## ThZr3 (Pm-3m)
r2SCAN+rVV10 results
energy of formation: 0.09 eV/atom

## Cs4TiGeO6 (Cmc2_1)
r2SCAN+rVV10 results
net moment: 0.00 μB/atom

## CsCaAuHg3 (P3m1)
r²SCAN results
phonon-limited resistivity at 300 K along the best direction in r2SCAN: 36.34 μΩ cm
ratio of the highest to the lowest resistivity by direction in r2SCAN: 5.42
phonon-limited resistivity at 77 K by Ziman's formula in r2SCAN: 11.93 μΩ cm
rise of the phonon-limited resistivity with temperature at 300 K in r2SCAN: 0.34 % per K
Drude lifetime of the electrons at 300 K in r2SCAN: 6.7 fs
plasma energy in r2SCAN: 3.82 eV

## Na2ZnSe2 (Ibam)
perturbation theory for the dielectric response (r2SCAN) results
electronic permittivity behind the polarons: 4.58

## thiospinel CuV2S4
r²SCAN results
density: 4.07 g/cm³
energy above competing phases: 20 meV/atom
cohesive energy: 4.58 eV/atom
states at Fermi level: 0.53 per eV per atom
experimental value: density = 4.12 g/cm³ (spinel, X-ray density)

## CaMg2Pt2 (I4/mmm)
r2SCAN, from the optical spectrum results
plasma energy of the free electrons: 5.45 eV

## CsK2As7P4 (P1)
HSE results
theoretical least direct gap: 2.31 eV

## Na4TiSe4 (Pnma)
an independent-particle absorption spectrum (r2SCAN+rVV10, shifted to HSE06's gap) results
birefringence at 589 nm: 0.054
refractive index at 589 nm: 2.36
theoretical height of the onset of absorption above the band gap: 0.06 eV